DFT results

| compound | space group | system | theory | remark | result |
|---|---|---|---|---|---|
| In2AlGa2As5 | R3m, rhombohedral | - | HSE06 | - | computed E_g^dir 0.810 eV; hole effective mass m_h* harmonically averaged over directions 0.149 m_0 |
| LaCuGa2Al | Imm2 | - | r²SCAN | - | ρ_calc 6.402 g/cm3; average distance from each atom to its closest neighbor 2.589 Å; lattice parameter a 4.236 Å; b 4.258 Å; c lattice constant 10.61 Å; ⟨d⟩ from the Cu site to its 5 NNs 2.453 Å |
| HfVF6 | Fm-3m | - | SCAN | doubtful: it includes the strain energy of another functional's geometry | ΔH_f -3.7 eV/atom |
| CdSiPBi | I212121, orthorhombic | +1.2% axial strain in the [010] direction | PBEsol | - | strain energy 0.560 meV per atom; uniaxial stress σ (positive in tension) 0.577 GPa |
| SnPtS2Se2 | P-3m1 | +2% biaxial strain in the (0001) plane | rVV10 | - | density of states within about 0.2 eV of the Fermi energy 0.178 states/eV per atom; strain energy 6.715 meV per atom; mean in-plane normal stress in the tension-positive convention 2.331 GPa |
| In6TiHfSc4 | I4/mmm, tetragonal | (001)-plane biaxial strain: +2.25% | HSE06 | - | computed VBM–CBM gap 0.0 eV |
| AuPdCuMg | Pmmm, orthorhombic | - | HSE06 | - | transverse acoustic velocity v_T in polycrystalline form 2.228 km/s; θ_D^el 299.9 K |
| Ge2SeTe | R3m, rhombohedral | +1.5% axial strain in the [1-100] direction | r2SCAN0 | - | computed E_g^dir 2.009 eV |
| Cd2ScZn | F-43m | - | PET-OMat-S (machine-learned potential) | - | Voigt–Reuss–Hill shear modulus 25.34 GPa; E_Hill 67.15 GPa; elastic tensor component C11 79.30 GPa; elastic tensor component C12 56.15 GPa; elastic tensor component C44 42.52 GPa; ν_H 0.325 |
| AlScN2 | I41/amd, tetragonal | - | mBEEF | - | computed E_g^dir 1.609 eV |
| La2AgCuSi2 | P-6m2 | - | r2SCAN+D4 | - | mean atomic volume 22 Å^3/atom |
| ZrAu2Al | Immm | - | LDA | - | density of states within about 0.4 eV of the Fermi energy 0.349 states/eV per atom |